Simulation summary

Formula, Symmetry, Theory, "Volume by a learned potential, on a structure that it relaxed and DFT didn't [Å³ per atom]", "Formation energy by a learned potential, on a structure that it relaxed and DFT didn't [eV per atom]", "Energy above rivals by a learned potential, on a structure that it relaxed and DFT didn't [meV per atom]"
cubic HfAs, "Fm-3m, cubic", "a learned potential, on a structure that the potential relaxed and DFT didn't", 19.52, -1.103, 81